amorphous InGaZnO4 of low density (5.24 g/cm³), Ga atom (neighbours O at 1.81, 1.83 and 1.83 Å; H at 1.64 Å; nearest metal Zn at 2.68 Å; 1.64 Å from the defect) at an O vacancy holding one H (charge +1; as H on metal; the missing O was bonded to 2 Ga and 1 Zn; nearest metals Ga at 1.8 Å, Ga at 1.9 Å, Zn at 2.6 Å, Zn at 3.0 Å and Zn at 3.2 Å) by LAK ΔSCF on r2SCAN geometries (remark: not checked against measurements; a learned potential made the glass; without the cell's charged background, about 0.2 eV higher per unit of positive charge) => gallium 2p core-level binding energy minus its mean value in the film without defects 0.23 eV